Calculated properties

Compound & Space group & Case & Theory & Remark & Result \\
\hline
NaFrH$_{2}$ & P4/nmm & (1 0 0)-oriented surface, thickness t = 18.0 Å & MS-PBEl & - & electron affinity 0.72 eV \\
In$_{2}$AgMnSe$_{2}$S$_{2}$ & Fmm2 & - & DFT-r2SCAN & doubtful: it includes the strain energy of another functional's geometry & energy of mixing from MnAgIn2Se4 and MnAgIn2S4 in the I-42m structure 0.051 meV/atom \\
FeMnAs & P$\bar{6}$2m & phosphorus substituting for arsenic ($\mathrm{P_{As}}$) (next to 6 Fe and 3 Mn), 1 out of 9 & DFT-PBEsol & - & density of states within about 0.4 eV of the Fermi level 0.610 states/eV per atom; spin polarisation near the Fermi level -41.96 %; net spin moment of the cell 37.37 μB; largest spin moment on one atom 2.931 μB \\
AgNa$_{2}$I$_{2}$Cl & Immm & - & MACE-MPA-0 (machine-learned potential) & - & bulk modulus 19 GPa \\
Mo$_{4}$W$_{3}$Nb$_{4}$ & C2/m & - & SOGGA & - & computed band gap 0.00 eV \\
GaNiZr & P$\bar{6}$2m & (10$\bar{1}$0)-oriented surface, thickness t = 5.9 Å & DFT-HSE06 & - & density of states within about 0.2 eV of the Fermi level 0.658 states/eV per atom \\
CuBa$_{2}$LiP$_{2}$ & P$\bar{6}$m2 & - & HLE16 & - & mean electron effective mass 0.54 m_e \\
TaCo5 & Cmmm & (100) surface, 3.6 Å film & DFT-r2SCAN & - & density of states within about 0.2 eV of the Fermi level 0.867 states/eV per atom; largest spin moment on one atom 1.890 μB \\
Mg2Rh4SnGe & P4/mmm & neutral Mg-on-Sn antisite, 32-atom cell, from the pure elements & DFT-PBEsol & - & formation energy -0.09 eV \\
D019 InTi$_{3}$ & - & (10$\bar{1}$0)-oriented surface, thickness t = 10.1 Å & DFT-PBEsol & - & surface energy 1.85 J/m2 \\
Y8Si3Te3Se & R-3m & neutral Y vacancy (6-fold site), 30-atom cell, from the pure elements & DFT (LDA) & doubtful: it includes the strain energy of another functional's geometry & formation energy 4.70 eV \\
Ga$_{2}$SeS & - & sheet & DFT-HSE06 & - & lattice constant a 3.687 Å; lattice constant b 6.379 Å; height between the outermost atoms 4.839 Å \\
W$_{2}$NbS$_{3}$Te$_{3}$ & Cm & sheet, 1-layer & r2SCAN+rVV10 & - & cleavage energy 0.34 J/m2 \\
In4Te2SeS & R3m & Bi substituting for Te (site 1 of 2), 1 in 8 & r2SCAN+D3(BJ) & doubtful: the moment doesn't fit the electron count, so bands are partly filled on this k-mesh & net spin moment of the cell 0.556 μB; largest spin moment on one atom 0.188 μB \\
Ga$_{5}$In$_{2}$As$_{6}$Sb & Imm2 & neutral missing arsenic atom ($\mathrm{V_{As}}$) (site 6 of 6), 28-atom supercell & SOGGA & doubtful & net spin moment of the cell 0.419 μB; largest spin moment on one atom 0.039 μB \\
D019 Ti3Sn & P63/mmc & - & DFT-HSE06 & - & density of states within about 0.2 eV of the Fermi level 0.795 states/eV per atom \\
HgCd$_{4}$S$_{4}$Se & Imm2 & (0 1 0)-oriented surface, thickness t = 4.2 Å & DFT-PBEsol & - & electron affinity 3.96 eV \\
MnCo4Al5 & P4/mmm & (110) surface, 4.0 Å film & optPBE-vdW & - & density of states within about 0.2 eV of the Fermi level 1.177 states/eV per atom; spin polarisation near the Fermi level -33.80 %; largest spin moment on one atom 2.797 μB \\
PtPS & P2$_{1}$3 & (0 0 1)-oriented surface, thickness t = 8.7 Å & DFT (LDA) & - & density of states within about 0.2 eV of the Fermi level 0.342 states/eV per atom \\
UPS & P4/nmm & (1 0 0)-oriented surface, thickness t = 5.6 Å & DFT-PBEsol & - & net magnetic moment 0.69 μB/atom \\
Ni5In3Sn2 & Cmcm & (010) surface, 12.7 Å film & DFT-r2SCAN & - & work function 4.59 eV \\
AlSc$_{4}$YN$_{6}$ & C2/m & (1 0 0)-oriented surface, thickness t = 9.5 Å & DFT (LDA) & doubtful: the cell's symmetry or starting geometry may have kept it from a lower structure & computed band gap 0.40 eV \\
Ga$_{5}$PSb$_{4}$ & Imm2 & - & PET-MAD-S 1.6 (machine-learned potential) & - & formation energy -0.26 eV/atom \\
Ru$_{4}$WTa$_{5}$ & P4/mmm & (1 0 1)-oriented surface, thickness t = 9.4 Å & r2SCAN+SOC & - & work function 4.34 eV \\
MgY8S4 & C2/m & neutral C interstitial, 26-atom cell & DFT-HSE06 & - & density of states within about 0.4 eV of the Fermi level 0.499 states/eV per atom \\
Ni$_{2}$Sc$_{4}$ZnLi & P4/mmm & - & DFT-PBEsol & - & volume 16.9 Å³/atom \\
Rh$_{2}$V & - & (100) film, roughly 10 Å in thickness, outermost Rh sites occupied by Ni & DFT-PBEsol & - & mean distance to the nearest neighbour 2.454 Å; height between the outermost atoms 9.218 Å; distance from a replaced site to the nearest atom of the rest of the film 2.437 Å \\
Ir3CoSi2 & Pmc21 & (110) surface, 10.4 Å film & DFT-PBEsol & - & mean distance to the nearest neighbour 2.363 Å; distance between the film's outermost nuclei 9.220 Å; shortest distance between two atoms 2.307 Å \\
Al$_{2}$BAs$_{3}$ & I$\bar{4}$m2 & neutral antisite arsenic on the boron sublattice ($\mathrm{As_{B}}$), 30-atom supercell & DFT-PBEsol & - & computed gap between filled and empty levels 0.000 eV \\
PdGaV$_{6}$ & Pm$\bar{3}$ & - & DFT-PBEsol & - & density of states within about 0.4 eV of the Fermi level 1.347 states/eV per atom \\
Ir8Co & I4/mmm & (100) surface, 4.0 Å film & DFT-PBEsol & - & net magnetic moment 0.27 μB/atom \\
CaB$_{2}$S$_{4}$ & Cc & neutral missing boron atom ($\mathrm{V_{B}}$) (3-fold site), 42-atom supercell & r2SCAN+D4 & - & net spin moment of the cell 1 μB \\